At the r²SCAN level, Nb_Si in 4H-SiC (at a cubic (k) Si lattice site, total spin moment 0 μB in the +1 charge state and 1 μB in the 0 charge state) (remark: such barriers missed their lab check, and real ones can be far lower) shows a classical capture barrier from the configuration-coordinate curves (electron capture at charge +1) of 0.28 eV, a Marcus capture barrier (electron capture at charge +1) of 0.18 eV, a classical capture barrier from the configuration-coordinate curves (hole capture at charge 0) of 1.51 eV and a Marcus capture barrier (hole capture at charge 0) of 1.60 eV. At the HSE level, N_i in wurtzite ZnO [P63mc, #186] (charge +2, spin 1/2, about Cs symmetry, nucleus: O with 4 Zn at 1.93 to 1.97 Å, 2.71 Å from the atom with the most spin, mean of 2 alike) (remark: this charge is never the stable one) shows a principal ¹⁷O hyperfine value (smallest in size) of -0.84 MHz, a principal ¹⁷O hyperfine value (middle in size) of -0.99 MHz, a principal ¹⁷O hyperfine value (largest in size) of -5.25 MHz and a core-polarization part of the isotropic ¹⁷O hyperfine coupling of 0.82 MHz. According to HSE, N-doped amorphous Ga-Zn-O (one N_O, Ga:Zn = 1:5) (E_F at CBM, vs. ½N2 and ½O2, original O-site coordination: 1 Ga (1.82 Å) + 3 Zn (1.96, 2.02, 2.38 Å)) (remark: a learned potential made the glass; not checked against measurements, and a related check on crystals missed; one site in one model) has a formation energy (charge +1) of 5.76 eV and a formation energy (charge -1) of 3.40 eV. At the RPBE//r2SCAN+rVV10 level, the reaction Li(CO)* + CO(g) → Li(CO)2* at a top Li atom (originally bonded to 5 F) on LiF(100) facet (1.18 nm² surface cell) (remark: not checked against measurements; a state may be metastable) shows a reaction energy of the ligand's uptake of 1.58 eV. At the optB88-vdW//rev-vdW-DF2 level, Al(CH3)2* + MoOF4* → Al(CH3)2F* + MoOF3* on Mo(110) (remark: the same calculation in rev-vdW-DF2 missed its lab check; only an estimate, as no saddle converged) shows an activation barrier from the separately adsorbed reactants of 0.10 eV. At the r2SCAN+rVV10 level, the reaction [C6H4N3]* + Mo(CO)6 → [C6H4N3]Mo(CO)5* + CO at a full inhibitor layer of benzotriazole (bound by benzotriazole + OH* → C6H4N3* + H2O; 3.6 per nm²), less one molecule per cell, on amorphous Al2O3 surface bearing 7.2 OH groups per nm² (1.11 nm² supercell) (remark: an unconfirmed saddle; one patch of a glass that a learned potential made; the slab has a lower form) shows a reacting Mo-N distance at the transition state of 2.88 Å and a reacting Mo-C distance at the transition state of 2.78 Å. According to rev-vdW-DF2 on r2SCAN+rVV10 geometries, the reaction Si-C + H2 → Si-H + H-C of one molecule with one Si-C bond in a-SiCN:H with 39 at.% H (modeled as Si36N22C28H54) (at one 1.95 Å Si–C linkage selected for a low-energy saddle point, target Si bonded to 2 N and 2 C, leaving C to 1 H and 3 Si, with Si–C–X angles of 85°, 108° and 122°) (remark: the same calculation in r2SCAN+rVV10 missed its lab check on reaction energies; the glass is a bond-switching model) has a reaction energy (from the free gas and the empty glass, negative if favourable) of -0.40 eV. According to r²SCAN, Ni self-interstitial diffusion along the Σ5(310)[001] symmetric tilt grain boundary of CsCl-type NiAl (remark: not checked against measurements) has a segregation energy from the same defect in bulk NiAl (negative if bound) of -3.70 eV.